compound & space group & case & method & remark & result & measured \\
\hline
(1 0 0)-oriented MgAgAs-type ErPtSb surface & - & outermost layer a half layer of Pt, subsurface ErSb & DFT (r2SCAN) & 4f levels left out & half the trace of the surface stress tensor (tensile positive) 0.3 N/m & - \\
(0 1 0)-oriented monoclinic MoO$_3$ surface & Pc & outermost layer O, subsurface a half layer of O and O, from the bulk band edges & r2SCAN+rVV10 & - & CBM depth below vacuum 7.51 eV & MoO3 (Pnma): electron affinity = 6.4 eV \\
(1 0 0)-oriented orthorhombic AlGa$_2$N$_3$ surface & Imm2 & outermost layer AlGa2N3, subsurface AlGa2N3 & DFT (r2SCAN) & - & surface energy per unit area 2.20 J m-2 & - \\
KPO3 & P21/c & interstitial Li, in the growth that favours it most & r2SCAN with HSE06 band edges & further charges may be stable & formation energy (E$_F$ = E$_g$/2) 0.39 eV & - \\
(0 0 1)-oriented orthorhombic LaNi$_4$Rh surface & Cmmm & outermost layer Ni$_2$Rh, subsurface LaNi$_2$ & DFT (r2SCAN) & - & WF 4.74 eV & - \\
L21 Co$_2$FeGa & - & point defect Vac$_{\mathrm{Fe}}^{0}$, Fe-rich growth conditions & DFT (r2SCAN) & ends as Co on Fe's site beside a vacancy of Co & unrelaxed defect formation energy 3.16 eV; change in total magnetic moment 0.0 μB & - \\
Mg3HgSe4 & Pmn21 & V on Mg's site, site 4b at 0.25 0.33 0.5 & hybrid DFT (HSE06) & - & (+1/0) charge transition level above the VBM 1.67 eV; (+1/0) charge transition level below the CBM 0.90 eV & - \\
CaGeO3 & I41/a & Cl on O's site, site 16f at 0.07 0.33 0.03 & r2SCAN with HSE06 band edges & - & number of singly occupied orbitals in the +1 charge state 0.00; number of singly occupied orbitals in the 0 charge state 1; number of singly occupied orbitals in the -1 charge state 0.00 & - \\
(0 0 1)-oriented tetragonal B$_{24}$CMg$_2$ surface & P$\bar{4}$n2 & outermost layer a half layer of B, subsurface Mg, from the bulk band edges & DFT (r2SCAN) & - & E$_{vac}$ − E$_{VBM}$ 5.09 eV & - \\
anatase O$_2$Ti & - & O-vacancy-assisted migration of O-site N, q = +1 & hybrid DFT (HSE06) & The lowest form's or the saddle's largest moves, in the smaller cell and then in HSE06, add up to over 0.8 Å, so HSE06's value is less sure; this method missed its lab check & barrier height for migration in the [0 1 0] direction 1.80 eV & - \\
(1 2 0)-oriented orthorhombic AlNOZn surface & Pca2$_1$ & outermost layer Zn0.5O0.5 (out of AlNOZn), subsurface Zn0.5AlO0.5N (out of AlNOZn) and AlNOZn, from the bulk band edges & DFT (r2SCAN) & - & E$_{vac}$ − E$_{VBM}$ 6.27 eV & - \\
monoclinic Cd$_2$K$_3$O$_6$Sb & C2/m & point defect Vac$_{\mathrm{K}}$, Wyckoff position 4g (0, 0.32, 0), chemical potential limit giving the lowest defect formation energy & r2SCAN with HSE06 band edges & further charges may be stable & formation energy (E$_F$ = E$_g$/2) 0.29 eV & - \\
(1 1 2)-oriented tetragonal ClCsF$_3$Sb surface & I$\bar{4}$2m & outermost layer a half layer of Cl, subsurface 2 Cs, from the bulk band edges & DFT (r2SCAN) & - & E$_{vac}$ − E$_{VBM}$ 6.07 eV & - \\
FePd2Se2 & Ibam & neutral Pd vacancy, Pd-rich & DFT (r2SCAN) & - & ΔE$_f$ 0.20 eV & - \\
(2 1 0)-oriented tetragonal Ga$_2$InMg$_2$ surface & P4/mbm & outermost layer In, subsurface Ga & DFT (r2SCAN) & - & WF 3.96 eV & - \\
ScRuSn & I4/mmm & (103) surface, ending in half a plane of Ru over Sc & DFT (r2SCAN) & - & change in distance of the outermost Ru atoms from the slab midplane on relaxation -0.37 Å & - \\
cubic Co$_4$Fe$_3$Mn & Im$\bar{3}$m & pair of Fe_Mn and Mn_Fe antisite defects, charge: 0 & DFT (r2SCAN) & - & total energy change on exchanging the positions of two nearby atoms 0.00 eV & - \\
rhombohedral ordered Ga$_{0.25}$Al$_{1.75}$O$_3$ & R$\bar{3}$ & hole trapped by its own lattice distortion & DFT (r2SCAN) & - & polaron stabilization energy 0.85 eV; energy level above the valence band maximum 2.40 eV; lattice deformation energy 1.55 eV & - \\
(21$\bar{3}$0)-oriented trigonal C$_2$PdRb$_2$ surface & P$\bar{3}$m1 & outermost layer Rb, subsurface PdC$_2$, from the bulk band edges & DFT (r2SCAN) & - & E$_{vac}$ − E$_{VBM}$ 2.98 eV & - \\
Th2Pd2In & P4/mbm & (110) surface, ending in half a plane of In over Th & DFT (r2SCAN) & - & half the trace of the surface stress tensor (tensile positive) 1.1 N/m & - \\
(1 1 0)-oriented orthorhombic HORb surface & Cmc2$_1$ & outermost layer H, subsurface O, from the bulk band edges & DFT (r2SCAN) & - & CBM depth below vacuum 0.30 eV & - \\
TaNbO4 & C2/m & - & DFT (r2SCAN) & - & atomic volume 13.6 Å³ per atom & - \\
K2TiO3 & Cmcm & Ga on Ti's site, in the growth that favours it most & r2SCAN with HSE06 band edges & - & defect formation energy at the valence band maximum (q = +1) 0.86 eV; defect formation energy at the valence band maximum (q = 0) 1.10 eV; defect formation energy at the valence band maximum (q = -1) 3.08 eV & - \\
rhombohedral Lu$_3$O$_6$Sc & R$\bar{3}$ & point defect Sc$_{\mathrm{i}}$ & r2SCAN with HSE06 band edges & - & 0–0 transition energy for hole capture starting from charge state +2 3.92 eV; relaxation energy E$_{rel}$ (hole capture, initial charge +2) 1.17 eV; avg. phonon energy (h⁺ capture at q = +2) 50 meV; S (Huang–Rhys, lower bound) for h⁺ capture at q = +2 23.3; classical barrier for nonradiative hole capture in charge state +2 1.62 eV; luminescence band maximum for radiative capture of a hole by the defect with charge +2 2.75 eV & - \\
(1 0 0)-oriented tetragonal Cu$_4$KS$_3$ surface & P4/mmm & outermost layer a half layer of Cu$_2$S$_2$, subsurface KCu$_2$S & DFT (r2SCAN) & - & half the trace of the surface stress tensor (tensile positive) 0.1 N/m & - \\
(1 0 1)-oriented tetragonal CoO$_4$Sr$_2$ surface & I4/mmm & outermost layer a half layer of O, subsurface CoO and, on the other side, outermost layer a half layer of O, subsurface Sr & DFT (r2SCAN) & - & average surface energy of the two slab faces 1.14 J m-2; mean direction-averaged surface stress (tensile positive) 0.2 N/m & - \\
hexagonal Nb$_3$PbS$_6$ & P6$_3$/mcm & pair of Nb_Pb and Pb_Nb antisite defects, charge: 0 & DFT (r2SCAN) & - & total energy change on exchanging the positions of two nearby atoms 5.75 eV & - \\
orthorhombic P$_2$Sr$_2$Zn & Cmc2$_1$ & point defect Li$_{\mathrm{Zn}}$ & DD-RSH-CAM & - & (0/−1) charge transition level above the VBM 0.02 eV; (0/−1) charge transition level below the CBM 1.65 eV & - \\
(1 0 1)-oriented paraelectric Bi$_2$O$_9$SrTa$_2$ surface & I4/mmm & outermost layer a half layer of O, subsurface Sr, from the bulk band edges & hybrid DFT (HSE06) & - & E$_{vac}$ − E$_{VBM}$ 5.62 eV & - \\
(1 1 0)-oriented monoclinic CaO$_3$V surface & C2/m & outermost layer a half layer of O, subsurface Ca & DFT (r2SCAN) & - & WF 2.84 eV & - \\
tetragonal Bi$_2$BrO$_4$Tb & P4/mmm & point defect Vac$_{\mathrm{Tb}}$ & r2SCAN with HSE06 band edges & further charges may be stable & number of unpaired electrons outside 4f shells in charge state +2 1; number of unpaired electrons outside 4f shells in charge state +1 2; number of unpaired electrons outside 4f shells in charge state -2 1; number of unpaired electrons outside 4f shells in charge state -3 0.00 & - \\
(1 1 0)-oriented cubic CoSSb surface & P2$_1$3 & outermost layer 2 Sb, subsurface CoSSb, from the bulk band edges & hybrid DFT (HSE06) & - & CBM depth below vacuum 3.58 eV & - \\